Calculated properties

Within DFT-r2SCAN, LaNbO₃(TeO₃) (P1̄) is found to have an elastic tensor component C24 of 5.6 GPa, an elastic tensor component C25 of 2.7 GPa, an elastic tensor component C26 of -6.0 GPa, an elastic tensor component C34 of 7.5 GPa, an elastic tensor component C35 of -5.8 GPa and an elastic tensor component C36 of -7.6 GPa.
Within DFT-r2SCAN, LaYRh₄ (F4̄3m) is found to have an elastic tensor component C11 of 203 GPa, an elastic tensor component C12 of 130 GPa and an elastic tensor component C44 of 67.3 GPa.
Within DFT-r2SCAN, ScHf₅N₄ (C2/m) is found to have an elastic tensor component C44 of 112 GPa, an elastic tensor component C55 of 95.8 GPa, an elastic tensor component C66 of 140 GPa, an elastic tensor component C15 of -10.4 GPa, an elastic tensor component C25 of 13.2 GPa and an elastic tensor component C35 of 22.8 GPa.
Y₃AgGa₁₂ (P4/mmm) was studied in DFT-r2SCAN, where its elastic tensor component C11 equals 118 GPa, its elastic tensor component C12 equals 49.2 GPa, its elastic tensor component C13 equals 54.1 GPa, its elastic tensor component C33 equals 90.8 GPa, its elastic tensor component C44 equals 34.0 GPa and its elastic tensor component C66 equals 34.3 GPa.
Cu₂IrO₅ (C2/c) was studied in DFT-r2SCAN, where its elastic tensor component C11 equals 216 GPa, its elastic tensor component C12 equals 115 GPa, its elastic tensor component C13 equals 128 GPa, its elastic tensor component C22 equals 214 GPa, its elastic tensor component C23 equals 116 GPa and its elastic tensor component C33 equals 324 GPa.
Within DFT-r2SCAN, Ca2Pd2Cd (Immm) is found to have an elastic tensor component C44 of 17.7 GPa, an elastic tensor component C55 of 23.6 GPa and an elastic tensor component C66 of 30.9 GPa.
RhOF (P2₁) was studied in DFT-r2SCAN, where its elastic tensor component C46 equals 14.8 GPa.
Within DFT-r2SCAN, Ta3Nb4Pd (Pmmm) is found to have an elastic tensor component C44 of 60.5 GPa, an elastic tensor component C55 of 54.4 GPa and an elastic tensor component C66 of 48.5 GPa.